Relaxed structures from a DFT study of Sn on Si's site at the Si core of the basal 90° Shockley partial in SiC (P63mc)

They can include metastable forms and reference structures, such as a clean host or a free molecule. Learned potentials proposed many of the starting structures, and made any amorphous part.

The defect in the dipole's cell (C448Si447Sn, charge +1, net moment 1 μB), relaxed in r2SCAN:
896
Lattice="19.5304 -20.1947 -1.4829 17.7455 20.1947 1.5496 0 0 12.3107" pbc="T T T"
C 7.013 -2.978 -0.084
Si 5.335 -2.253 -0.104
C 19.104 -17.969 -0.034
Si 20.905 -17.345 -0.035
C 20.984 -15.452 -0.011
C 15.693 -15.413 -0.014
Si 17.468 -14.794 -0.008
Si 22.778 -14.829 -0.004
C 17.5 -12.904 0.014
C 22.814 -12.924 0.022
Si 15.738 -12.27 0.015
Si 21.041 -12.288 0.021
Si 26.388 -12.319 0.046
C 10.428 -10.41 0.024
C 15.735 -10.393 0.034
C 21.05 -10.393 0.04
Si 13.963 -9.774 0.034
Si 19.27 -9.76 0.041
Si 24.615 -9.756 0.049
C 8.647 -7.949 0.005
Si 10.419 -7.353 0.038
C 31.82 -5.333 0.02
Si 6.935 -4.851 -0.033
Si 28.15 -4.609 0.005
C 33.767 -2.813 -0.021
Si 32.01 -2.162 -0.031
C 26.397 -10.4 0.052
C 13.94 -7.897 0.052
C 19.246 -7.864 0.061
C 24.608 -7.84 0.064
C 29.972 -7.828 0.053
Si 15.694 -7.256 0.061
Si 21.017 -7.234 0.066
Si 26.389 -7.194 0.065
C 10.412 -5.505 0.062
C 15.642 -5.374 0.086
C 20.963 -5.341 0.087
C 26.364 -5.276 0.076
Si 12.138 -4.816 0.085
Si 17.389 -4.727 0.091
Si 22.73 -4.699 0.094
C 12.084 -2.932 0.133
C 17.275 -2.835 0.115
C 22.615 -2.802 0.124
Si 15.479 -2.218 0.125
Si 20.787 -2.19 0.119
Si 26.184 -2.107 0.094
C 20.58 -0.305 0.138
Si 18.769 0.323 0.129
Si 10.321 -2.406 0.157
C 15.256 -0.333 0.153
Si 13.428 0.279 0.199
Si 24.033 0.374 0.18
C 25.845 -0.231 0.276
C 9.898 -0.573 0.453
C 8.31 -0.557 1.101
C 29.589 -0.006 1.3
C 4.44 -2.875 1.447
Si 7.891 -2.39 1.442
C 2.933 -0.318 1.411
Si 4.762 0.293 1.364
Si 31.437 0.44 1.432
C 4.939 2.183 1.429
Si 6.78 2.767 1.438
Si 18.25 -17.33 1.507
C 23.657 -15.473 1.531
C 18.329 -15.439 1.527
Si 14.838 -14.766 1.53
Si 20.113 -14.812 1.532
Si 7.766 -7.347 1.538
C 7.78 -5.492 1.521
C 31.178 -2.813 1.532
Si 2.717 -2.214 1.45
Si 34.683 -2.188 1.526
Sn 29.177 -2.082 1.532
C 34.879 -0.291 1.491
Si 36.689 0.334 1.501
C 31.595 2.309 1.501
Si 33.374 2.901 1.513
Si 28.173 3.039 1.516
C 6.821 4.675 1.494
C 28.178 4.878 1.542
Si 29.95 5.463 1.538
Si 10.429 10.433 1.545
C 15.801 12.308 1.531
C 21.1 12.284 1.534
Si 17.586 12.93 1.527
Si 22.872 12.889 1.535
Si 12.246 12.962 1.525
C 17.647 14.824 1.505
C 22.909 14.765 1.511
Si 14.109 15.48 1.499
Si 19.438 15.452 1.5
C 19.559 17.349 1.469
Si 17.818 17.995 1.469
C 14.857 -12.888 1.55
C 20.151 -12.913 1.555
C 25.487 -12.948 1.577
Si 13.092 -12.264 1.552
Si 18.384 -12.281 1.557
Si 23.711 -12.3 1.567
C 13.087 -10.401 1.568
C 18.387 -10.393 1.576
C 23.722 -10.395 1.584
Si 11.313 -9.8 1.566
Si 16.613 -9.762 1.577
Si 21.939 -9.759 1.584
Si 27.291 -9.753 1.595
C 11.301 -7.941 1.577
C 16.586 -7.874 1.597
C 21.923 -7.854 1.602
C 27.293 -7.822 1.602
Si 13.053 -7.294 1.593
Si 18.349 -7.243 1.603
Si 23.7 -7.219 1.607
Si 29.078 -7.172 1.59
C 13.018 -5.422 1.62
C 18.291 -5.355 1.625
C 23.658 -5.317 1.627
C 29.088 -5.215 1.578
Si 9.542 -4.915 1.602
Si 14.75 -4.75 1.63
Si 20.048 -4.716 1.631
Si 25.437 -4.663 1.631
Si 30.958 -4.687 1.564
C 10.511 2.085 1.649
C 21.255 2.229 1.645
C 26.443 2.38 1.629
Si 12.305 2.768 1.648
Si 17.701 2.837 1.64
Si 22.987 2.882 1.641
C 12.238 4.671 1.605
C 17.617 4.725 1.611
C 22.924 4.761 1.609
Si 8.627 5.285 1.562
Si 14.021 5.33 1.604
Si 19.379 5.366 1.606
Si 24.664 5.435 1.595
C 8.636 7.217 1.556
C 13.993 7.238 1.579
C 19.341 7.257 1.583
C 24.645 7.302 1.577
C 29.954 7.327 1.56
Si 12.204 7.861 1.57
Si 17.559 7.879 1.578
Si 22.869 7.897 1.579
Si 28.18 7.93 1.563
C 12.207 9.775 1.551
C 17.552 9.77 1.557
C 22.857 9.767 1.562
Si 15.777 10.405 1.551
Si 21.089 10.398 1.556
Si 26.397 10.385 1.566
C 9.558 -3.085 1.667
C 14.651 -2.858 1.662
C 19.931 -2.822 1.655
C 25.351 -2.754 1.667
Si 12.867 -2.259 1.682
Si 18.122 -2.202 1.655
Si 23.482 -2.167 1.667
C 17.922 -0.317 1.669
C 23.236 -0.282 1.717
Si 16.106 0.309 1.683
Si 21.419 0.339 1.68
C 15.94 2.202 1.65
C 12.578 -0.376 1.765
Si 26.566 0.546 1.825
Si 10.706 0.186 1.893
Si 7.494 0.207 2.747
C 5.621 -0.36 2.875
Si 28.901 0.618 2.87
C 19.105 -17.969 3.043
Si 20.905 -17.345 3.043
Si 6.935 -4.85 3.045
C 7.013 -2.978 2.993
Si 5.335 -2.253 2.974
C 32.229 -0.258 2.98
Si 2.077 0.321 2.959
Si 34.044 0.355 3.025
C 7.686 2.105 2.967
C 2.242 2.213 2.982
C 34.206 2.244 3.049
Si 4.058 2.825 2.976
Si 5.931 5.33 3.034
C 14.979 14.841 3.046
C 20.291 14.807 3.044
Si 22.072 15.423 3.041
Si 16.784 15.464 3.041
C 16.904 17.363 3.015
C 20.984 -15.452 3.067
C 15.689 -15.421 3.064
Si 17.466 -14.798 3.07
Si 22.778 -14.829 3.074
C 17.499 -12.906 3.091
C 22.814 -12.924 3.101
Si 15.737 -12.271 3.093
Si 21.041 -12.288 3.099
Si 26.389 -12.319 3.124
C 10.428 -10.41 3.102
C 15.735 -10.394 3.111
C 21.05 -10.393 3.118
C 26.397 -10.4 3.13
Si 13.963 -9.774 3.112
Si 19.271 -9.76 3.119
Si 24.615 -9.757 3.127
C 8.647 -7.948 3.083
C 13.94 -7.897 3.13
C 19.247 -7.864 3.139
C 24.607 -7.841 3.143
C 29.972 -7.828 3.13
Si 10.419 -7.353 3.116
Si 15.694 -7.256 3.139
Si 21.018 -7.234 3.144
Si 26.388 -7.197 3.146
C 10.412 -5.505 3.14
C 31.82 -5.332 3.114
C 33.768 -2.812 3.087
Si 32.014 -2.159 3.07
C 28.998 2.432 3.061
Si 9.546 2.691 3.14
Si 30.779 2.967 3.053
C 9.529 4.625 3.119
C 14.937 4.709 3.149
C 20.278 4.737 3.15
C 25.552 4.83 3.133
C 30.812 4.83 3.075
Si 11.321 5.294 3.134
Si 16.71 5.353 3.144
Si 22.03 5.384 3.144
Si 27.302 5.478 3.093
C 11.311 7.218 3.111
C 16.673 7.251 3.12
C 21.997 7.268 3.121
C 27.295 7.333 3.101
Si 9.531 7.861 3.095
Si 14.885 7.87 3.115
Si 20.22 7.884 3.118
Si 25.52 7.919 3.112
C 9.536 9.785 3.084
C 14.883 9.77 3.094
C 20.208 9.767 3.098
C 25.511 9.776 3.106
Si 13.106 10.411 3.087
Si 18.439 10.403 3.092
Si 23.737 10.389 3.098
C 13.128 12.324 3.07
C 18.459 12.299 3.07
C 23.739 12.261 3.079
Si 14.922 12.941 3.066
Si 20.235 12.919 3.068
C 15.642 -5.374 3.164
C 20.963 -5.341 3.165
C 26.364 -5.282 3.163
Si 12.138 -4.816 3.163
Si 17.389 -4.727 3.169
Si 22.73 -4.7 3.173
Si 28.152 -4.623 3.151
C 12.084 -2.932 3.211
C 17.275 -2.835 3.192
C 22.616 -2.803 3.201
Si 10.32 -2.406 3.235
Si 15.479 -2.218 3.203
Si 20.788 -2.191 3.195
Si 26.203 -2.114 3.238
C 15.256 -0.333 3.23
C 20.583 -0.305 3.214
Si 18.77 0.323 3.206
C 13.247 2.171 3.2
C 18.609 2.215 3.182
C 23.876 2.263 3.186
Si 15.02 2.818 3.184
Si 20.357 2.853 3.178
Si 25.577 2.974 3.18
C 28.054 -2.688 3.254
Si 13.427 0.279 3.276
Si 24.054 0.383 3.263
C 25.917 -0.224 3.374
C 9.898 -0.573 3.531
C 8.31 -0.557 4.178
C 29.609 -0.201 4.394
Si 4.762 0.293 4.442
C 4.44 -2.875 4.525
Si 7.891 -2.39 4.519
Si 2.717 -2.214 4.529
C 2.933 -0.318 4.489
Si 31.425 0.393 4.515
C 4.939 2.183 4.507
Si 6.78 2.767 4.516
C 19.559 17.349 4.547
Si 17.818 17.995 4.549
C 18.008 19.892 4.522
Si 18.249 -17.331 4.585
C 23.657 -15.473 4.609
C 18.328 -15.441 4.605
Si 14.836 -14.771 4.608
Si 20.112 -14.812 4.61
C 14.857 -12.89 4.628
C 20.15 -12.914 4.633
Si 13.093 -12.264 4.63
Si 18.383 -12.282 4.634
Si 23.712 -12.299 4.646
C 13.088 -10.401 4.646
Si 11.313 -9.8 4.644
Si 7.766 -7.347 4.615
C 7.78 -5.492 4.599
Si 30.924 -4.673 4.643
C 30.992 -2.763 4.606
Si 34.689 -2.187 4.612
Si 29.186 -2.077 4.631
C 34.881 -0.29 4.569
Si 36.689 0.335 4.579
C 31.585 2.28 4.579
Si 33.366 2.888 4.592
Si 28.163 3.047 4.625
C 6.821 4.675 4.572
C 28.177 4.884 4.626
Si 8.627 5.285 4.639
Si 29.95 5.464 4.622
C 8.636 7.217 4.633
C 29.954 7.328 4.638
Si 12.204 7.861 4.648
Si 28.18 7.93 4.642
C 12.207 9.775 4.629
C 17.552 9.77 4.635
C 22.857 9.767 4.64
Si 10.429 10.433 4.621
Si 15.777 10.405 4.629
Si 21.089 10.398 4.633
Si 26.397 10.385 4.643
C 15.801 12.308 4.608
C 21.1 12.284 4.611
Si 17.586 12.93 4.605
Si 22.872 12.889 4.612
Si 12.246 12.962 4.611
C 17.647 14.824 4.584
C 22.909 14.765 4.589
Si 14.109 15.481 4.586
Si 19.438 15.452 4.578
C 25.488 -12.948 4.655
C 18.387 -10.394 4.654
C 23.723 -10.394 4.662
Si 16.613 -9.762 4.655
Si 21.94 -9.759 4.662
Si 27.29 -9.755 4.673
C 11.301 -7.941 4.655
C 16.586 -7.874 4.675
C 21.923 -7.854 4.68
C 27.293 -7.827 4.681
Si 13.053 -7.294 4.671
Si 18.349 -7.243 4.681
Si 23.7 -7.218 4.685
Si 29.08 -7.188 4.674
C 13.018 -5.422 4.698
C 18.291 -5.355 4.703
C 23.655 -5.317 4.706
C 29.093 -5.259 4.669
Si 9.542 -4.915 4.68
Si 14.75 -4.75 4.707
Si 20.048 -4.716 4.709
Si 25.431 -4.659 4.713
C 9.558 -3.085 4.745
C 14.65 -2.858 4.739
C 19.931 -2.822 4.731
Si 18.121 -2.202 4.732
C 17.922 -0.317 4.746
C 10.511 2.085 4.727
C 15.94 2.202 4.727
C 21.254 2.229 4.72
C 26.436 2.392 4.721
Si 12.305 2.768 4.726
Si 17.701 2.837 4.717
Si 22.988 2.88 4.723
C 12.238 4.671 4.682
C 17.617 4.725 4.688
C 22.924 4.761 4.686
Si 14.021 5.33 4.681
Si 19.379 5.366 4.684
Si 24.664 5.435 4.673
C 13.993 7.238 4.657
C 19.341 7.257 4.66
C 24.645 7.302 4.654
Si 17.559 7.879 4.656
Si 22.869 7.897 4.656
C 25.322 -2.752 4.76
Si 12.866 -2.259 4.76
Si 23.474 -2.167 4.75
C 12.578 -0.377 4.842
C 23.242 -0.282 4.788
Si 16.106 0.309 4.76
Si 21.423 0.34 4.753
Si 10.706 0.186 4.97
Si 26.634 0.552 4.981
Si 7.494 0.207 5.825
Si 28.841 0.559 5.912
C 5.621 -0.36 5.952
Si 2.077 0.321 6.037
C 7.686 2.105 6.045
C 19.104 -17.97 6.121
Si 20.904 -17.346 6.12
C 20.984 -15.452 6.145
C 15.69 -15.423 6.142
Si 17.465 -14.799 6.147
Si 6.936 -4.851 6.123
C 7.013 -2.978 6.071
C 33.738 -2.813 6.149
Si 5.336 -2.253 6.051
Si 31.969 -2.157 6.136
C 32.237 -0.265 6.06
Si 34.042 0.351 6.103
C 2.242 2.212 6.059
C 34.206 2.24 6.127
C 29.013 2.403 6.127
Si 4.058 2.825 6.054
Si 30.773 2.953 6.13
Si 5.931 5.33 6.112
C 18.459 12.299 6.148
Si 14.923 12.94 6.145
Si 20.235 12.919 6.146
C 14.981 14.837 6.127
C 20.291 14.807 6.122
Si 22.072 15.423 6.119
Si 16.785 15.463 6.121
C 16.908 17.362 6.098
Si 22.777 -14.829 6.152
C 17.499 -12.907 6.169
C 22.814 -12.924 6.178
Si 15.737 -12.272 6.17
Si 21.041 -12.288 6.176
Si 26.388 -12.319 6.202
C 10.429 -10.409 6.179
C 15.735 -10.394 6.189
C 21.05 -10.393 6.196
C 26.397 -10.401 6.208
Si 13.963 -9.774 6.189
Si 19.27 -9.761 6.197
Si 24.617 -9.753 6.205
C 8.647 -7.948 6.161
C 13.94 -7.897 6.207
C 19.247 -7.864 6.216
C 24.612 -7.835 6.22
C 29.975 -7.836 6.211
Si 10.419 -7.353 6.193
Si 15.694 -7.256 6.216
Si 21.017 -7.234 6.222
Si 26.396 -7.186 6.222
C 10.412 -5.505 6.218
C 15.642 -5.374 6.241
C 20.962 -5.341 6.243
C 26.379 -5.26 6.238
C 31.814 -5.321 6.185
Si 12.138 -4.816 6.24
Si 17.388 -4.727 6.246
Si 28.177 -4.59 6.202
C 28.166 -2.608 6.188
Si 9.546 2.691 6.217
C 9.529 4.625 6.196
C 14.937 4.709 6.226
C 20.278 4.737 6.227
C 25.546 4.836 6.213
C 30.813 4.822 6.152
Si 11.321 5.294 6.211
Si 16.71 5.353 6.222
Si 22.03 5.384 6.221
Si 27.298 5.48 6.173
C 11.311 7.218 6.189
C 16.673 7.251 6.198
C 21.997 7.268 6.198
C 27.294 7.335 6.179
Si 9.531 7.861 6.173
Si 14.886 7.87 6.192
Si 20.22 7.884 6.195
Si 25.518 7.919 6.19
C 9.537 9.785 6.161
C 14.884 9.769 6.171
C 20.208 9.767 6.176
C 25.51 9.777 6.183
Si 13.106 10.41 6.166
Si 18.439 10.403 6.17
Si 23.737 10.389 6.176
C 13.129 12.322 6.151
C 23.739 12.261 6.157
Si 22.728 -4.698 6.251
C 12.084 -2.932 6.288
C 17.274 -2.835 6.269
C 22.609 -2.801 6.28
Si 10.321 -2.406 6.312
Si 15.479 -2.218 6.28
Si 20.784 -2.19 6.274
Si 26.217 -2.085 6.294
C 15.256 -0.333 6.307
C 20.583 -0.304 6.288
Si 18.77 0.323 6.281
C 13.247 2.171 6.277
C 18.608 2.215 6.259
C 23.869 2.26 6.266
Si 15.02 2.818 6.261
Si 20.357 2.852 6.256
Si 25.567 2.978 6.256
Si 13.428 0.279 6.354
Si 24.048 0.371 6.351
C 25.844 -0.223 6.456
C 9.898 -0.573 6.608
C 8.31 -0.557 7.256
C 29.626 -0.196 7.467
Si 4.762 0.293 7.52
C 4.441 -2.875 7.603
Si 7.891 -2.39 7.597
Si 2.719 -2.214 7.606
C 2.933 -0.318 7.567
C 34.88 -0.292 7.646
Si 31.417 0.388 7.588
C 4.939 2.183 7.584
Si 6.78 2.766 7.593
C 6.821 4.675 7.649
C 19.56 17.349 7.626
Si 17.819 17.995 7.628
C 18.008 19.892 7.6
Si 18.248 -17.331 7.662
C 23.657 -15.473 7.686
C 18.329 -15.441 7.683
Si 14.835 -14.771 7.684
Si 20.112 -14.812 7.687
C 14.857 -12.891 7.705
C 20.15 -12.914 7.711
C 25.487 -12.948 7.733
Si 13.093 -12.264 7.706
Si 18.383 -12.282 7.711
Si 23.712 -12.298 7.723
C 13.088 -10.401 7.723
C 18.387 -10.394 7.731
C 23.723 -10.392 7.739
Si 11.313 -9.8 7.721
Si 16.612 -9.762 7.732
Si 21.94 -9.758 7.739
C 11.301 -7.941 7.733
Si 7.766 -7.347 7.693
Si 13.052 -7.294 7.748
Si 29.08 -7.182 7.746
C 7.78 -5.492 7.676
C 29.093 -5.246 7.735
Si 30.925 -4.667 7.721
C 30.998 -2.762 7.689
Si 34.672 -2.188 7.682
Si 29.208 -2.057 7.665
Si 36.687 0.333 7.656
C 31.589 2.276 7.657
Si 33.365 2.885 7.669
Si 28.165 3.032 7.685
C 28.178 4.876 7.697
Si 8.628 5.284 7.717
Si 24.66 5.438 7.75
Si 29.949 5.46 7.696
C 8.636 7.216 7.711
C 13.993 7.237 7.734
C 19.341 7.257 7.738
C 24.642 7.305 7.732
C 29.954 7.326 7.715
Si 12.205 7.859 7.726
Si 17.559 7.879 7.734
Si 22.868 7.898 7.734
Si 28.18 7.932 7.718
C 12.208 9.773 7.707
C 17.552 9.77 7.712
C 22.856 9.768 7.717
Si 10.431 10.429 7.701
Si 15.778 10.404 7.707
Si 21.089 10.398 7.711
Si 26.396 10.385 7.721
C 15.802 12.307 7.687
C 21.1 12.284 7.689
Si 17.587 12.93 7.683
Si 22.872 12.889 7.69
Si 12.244 12.967 7.686
C 17.648 14.823 7.662
C 22.91 14.765 7.666
Si 14.103 15.481 7.66
Si 19.439 15.451 7.657
Si 27.29 -9.754 7.75
C 16.585 -7.874 7.752
C 21.924 -7.853 7.757
C 27.295 -7.824 7.757
Si 18.348 -7.243 7.758
Si 23.702 -7.215 7.762
C 13.018 -5.422 7.775
C 18.29 -5.355 7.781
C 23.659 -5.313 7.782
Si 9.542 -4.915 7.758
Si 14.75 -4.75 7.785
Si 20.046 -4.716 7.786
Si 25.438 -4.652 7.786
C 9.558 -3.085 7.822
C 14.651 -2.858 7.817
C 19.926 -2.822 7.808
C 25.34 -2.75 7.822
Si 12.867 -2.259 7.837
Si 18.119 -2.202 7.809
Si 23.475 -2.162 7.822
C 17.922 -0.316 7.822
Si 16.106 0.309 7.837
Si 21.416 0.339 7.834
C 10.511 2.085 7.804
C 15.94 2.202 7.805
C 21.249 2.229 7.799
C 26.431 2.392 7.792
Si 12.305 2.768 7.803
Si 17.701 2.837 7.794
Si 22.983 2.879 7.798
C 12.238 4.671 7.76
C 17.617 4.725 7.766
C 22.921 4.761 7.764
Si 14.022 5.33 7.759
Si 19.379 5.365 7.761
C 12.578 -0.376 7.92
C 23.218 -0.281 7.87
Si 10.706 0.186 8.048
Si 26.623 0.547 8.036
Si 7.494 0.207 8.902
C 5.621 -0.36 9.03
Si 28.832 0.556 8.961
C 7.013 -2.978 9.149
Si 5.336 -2.253 9.129
C 32.238 -0.265 9.139
Si 2.076 0.321 9.114
C 7.686 2.105 9.123
C 2.242 2.212 9.137
Si 4.058 2.825 9.131
C 19.104 -17.969 9.199
Si 20.904 -17.345 9.198
C 20.984 -15.452 9.222
C 15.69 -15.422 9.219
Si 17.465 -14.799 9.224
Si 22.777 -14.829 9.229
C 17.499 -12.907 9.246
Si 15.738 -12.271 9.247
C 8.647 -7.948 9.238
Si 6.936 -4.851 9.2
C 33.737 -2.813 9.228
C 28.165 -2.607 9.211
Si 31.969 -2.156 9.214
Si 34.04 0.35 9.18
C 34.207 2.24 9.205
C 29.009 2.402 9.198
Si 30.77 2.95 9.201
C 30.813 4.821 9.229
Si 5.931 5.33 9.19
Si 27.297 5.482 9.242
C 9.536 9.783 9.239
C 14.884 9.77 9.249
Si 13.106 10.411 9.243
Si 18.439 10.403 9.248
C 13.129 12.325 9.226
C 18.46 12.298 9.225
C 23.739 12.261 9.234
Si 14.922 12.941 9.222
Si 20.236 12.918 9.224
C 14.978 14.839 9.202
C 20.292 14.807 9.2
Si 22.073 15.423 9.196
Si 16.782 15.463 9.196
C 16.898 17.363 9.17
C 22.814 -12.924 9.255
Si 21.041 -12.288 9.254
Si 26.388 -12.319 9.279
C 10.428 -10.41 9.257
C 15.735 -10.393 9.266
C 21.05 -10.393 9.273
C 26.397 -10.401 9.285
Si 13.963 -9.774 9.266
Si 19.27 -9.76 9.274
Si 24.617 -9.753 9.282
C 13.939 -7.897 9.285
C 19.246 -7.864 9.293
C 24.612 -7.834 9.298
C 29.975 -7.834 9.284
Si 10.419 -7.353 9.271
Si 15.694 -7.256 9.294
Si 21.017 -7.234 9.299
Si 26.396 -7.186 9.299
C 10.412 -5.505 9.295
C 15.642 -5.374 9.319
C 20.961 -5.342 9.32
C 26.378 -5.26 9.313
C 31.813 -5.321 9.262
Si 12.138 -4.816 9.318
Si 17.388 -4.727 9.324
Si 22.727 -4.698 9.326
Si 28.177 -4.587 9.265
C 17.275 -2.834 9.348
Si 20.781 -2.19 9.348
C 18.606 2.215 9.338
C 23.866 2.26 9.342
Si 9.546 2.691 9.295
Si 15.02 2.817 9.339
Si 20.355 2.852 9.333
Si 25.564 2.979 9.322
C 9.529 4.625 9.274
C 14.937 4.709 9.304
C 20.277 4.737 9.305
C 25.545 4.838 9.288
Si 11.321 5.294 9.289
Si 16.71 5.352 9.3
Si 22.029 5.384 9.299
C 11.311 7.217 9.266
C 16.673 7.25 9.276
C 21.997 7.268 9.276
C 27.293 7.337 9.253
Si 9.531 7.86 9.251
Si 14.886 7.87 9.27
Si 20.22 7.884 9.273
Si 25.518 7.92 9.267
C 20.208 9.767 9.253
C 25.51 9.778 9.261
Si 23.737 10.39 9.254
C 12.084 -2.932 9.366
C 22.604 -2.803 9.351
Si 10.321 -2.406 9.39
Si 15.479 -2.218 9.358
Si 26.214 -2.084 9.358
C 15.257 -0.333 9.385
C 20.575 -0.304 9.368
Si 13.428 0.279 9.432
Si 18.767 0.323 9.361
Si 24.041 0.37 9.421
C 13.247 2.17 9.355
C 25.838 -0.222 9.526
C 9.898 -0.573 9.686
C 8.31 -0.557 10.334
C 29.614 -0.196 10.538
C 2.932 -0.318 10.644
Si 4.761 0.293 10.597
Si 18.25 -17.33 10.74
C 4.44 -2.875 10.68
Si 7.891 -2.39 10.675
Si 2.717 -2.214 10.683
Si 29.185 -2.063 10.702
C 34.878 -0.291 10.725
Si 36.687 0.335 10.735
Si 31.413 0.387 10.659
C 4.939 2.183 10.662
C 31.587 2.277 10.733
Si 6.78 2.766 10.671
Si 33.365 2.886 10.745
Si 28.162 3.051 10.744
C 6.821 4.675 10.727
C 17.648 14.823 10.738
C 22.91 14.765 10.744
Si 14.102 15.481 10.737
Si 19.439 15.451 10.733
C 19.56 17.349 10.7
Si 17.819 17.994 10.701
C 18.007 19.891 10.677
C 23.657 -15.473 10.764
C 18.329 -15.44 10.76
Si 14.838 -14.765 10.76
Si 20.113 -14.812 10.765
C 14.858 -12.887 10.783
C 20.151 -12.913 10.788
C 25.488 -12.948 10.81
Si 13.093 -12.263 10.784
Si 18.384 -12.281 10.789
Si 23.712 -12.299 10.8
C 13.087 -10.4 10.801
C 18.387 -10.393 10.808
C 23.722 -10.393 10.816
Si 11.313 -9.8 10.799
Si 16.613 -9.762 10.809
Si 21.939 -9.759 10.816
Si 27.29 -9.754 10.827
C 11.301 -7.941 10.81
C 16.586 -7.873 10.83
C 21.922 -7.855 10.834
C 27.293 -7.826 10.834
Si 7.766 -7.347 10.771
Si 13.052 -7.294 10.826
Si 18.349 -7.243 10.836
Si 23.7 -7.218 10.839
Si 29.08 -7.185 10.819
C 7.78 -5.492 10.754
C 29.092 -5.254 10.802
Si 9.542 -4.915 10.835
Si 30.923 -4.67 10.798
C 30.99 -2.762 10.772
Si 34.687 -2.188 10.753
C 12.238 4.671 10.838
C 17.616 4.725 10.844
C 22.922 4.762 10.842
C 28.176 4.889 10.768
Si 8.627 5.284 10.795
Si 14.022 5.33 10.837
Si 19.379 5.366 10.839
Si 24.662 5.436 10.826
Si 29.949 5.465 10.769
C 8.636 7.216 10.789
C 13.993 7.237 10.812
C 19.341 7.257 10.816
C 24.644 7.304 10.81
C 29.954 7.329 10.792
Si 12.205 7.86 10.803
Si 17.559 7.879 10.811
Si 22.868 7.897 10.812
Si 28.179 7.93 10.795
C 12.208 9.773 10.784
C 17.552 9.769 10.79
C 22.857 9.768 10.795
Si 10.431 10.43 10.777
Si 15.778 10.404 10.784
Si 21.089 10.398 10.789
Si 26.396 10.385 10.799
C 15.802 12.307 10.763
C 21.101 12.284 10.767
Si 17.587 12.93 10.76
Si 22.872 12.889 10.768
Si 12.244 12.967 10.762
C 13.018 -5.422 10.853
C 18.291 -5.355 10.858
C 23.653 -5.318 10.858
Si 14.75 -4.75 10.863
Si 20.048 -4.716 10.864
Si 25.428 -4.658 10.857
C 9.558 -3.085 10.9
C 14.651 -2.858 10.895
C 19.93 -2.822 10.888
C 25.31 -2.755 10.879
Si 12.867 -2.259 10.915
Si 18.121 -2.202 10.888
Si 23.464 -2.165 10.89
C 17.922 -0.316 10.902
C 23.215 -0.282 10.945
Si 16.106 0.309 10.916
Si 21.412 0.339 10.911
C 10.512 2.085 10.882
C 15.94 2.202 10.883
C 21.25 2.229 10.877
C 26.43 2.399 10.861
Si 12.305 2.768 10.881
Si 17.701 2.837 10.873
Si 22.984 2.881 10.873
C 12.578 -0.377 10.997
Si 10.706 0.186 11.126
Si 26.615 0.556 11.089
Si 7.494 0.207 11.98
Si 28.832 0.613 12.001
C 5.621 -0.36 12.108
C 28.045 -2.666 12.156
C 32.226 -0.262 12.221
Si 2.076 0.321 12.192
C 7.686 2.105 12.2
C 2.242 2.213 12.215
Si 4.058 2.825 12.209
C 16.907 17.362 12.243
Si 34.041 0.354 12.26
C 34.206 2.243 12.283
C 29.008 2.442 12.256
Si 30.774 2.968 12.271
C 30.815 4.832 12.304
Si 5.931 5.33 12.267
Si 27.301 5.479 12.321
C 11.311 7.218 12.344
C 27.295 7.334 12.333
Si 9.531 7.861 12.328
Si 14.886 7.87 12.348
Si 25.519 7.919 12.345
C 9.537 9.785 12.317
C 14.884 9.769 12.326
C 20.208 9.767 12.331
C 25.511 9.777 12.339
Si 13.107 10.41 12.319
Si 18.439 10.403 12.325
Si 23.737 10.389 12.331
C 13.129 12.321 12.301
C 18.459 12.299 12.303
C 23.739 12.261 12.312
Si 14.923 12.939 12.298
Si 20.235 12.918 12.301
C 14.981 14.837 12.276
C 20.291 14.807 12.277
Si 22.072 15.423 12.274
Si 16.784 15.463 12.272
C 13.247 2.171 12.433
C 18.608 2.215 12.416
C 23.87 2.261 12.419
Si 9.546 2.691 12.373
Si 15.02 2.818 12.417
Si 20.357 2.852 12.411
Si 25.569 2.978 12.394
C 9.529 4.625 12.352
C 14.937 4.709 12.382
C 20.278 4.737 12.383
C 25.548 4.834 12.368
Si 11.321 5.294 12.367
Si 16.71 5.353 12.378
Si 22.03 5.384 12.377
C 16.673 7.25 12.354
C 21.997 7.268 12.354
Si 20.22 7.884 12.351
C 18.008 19.892 13.755
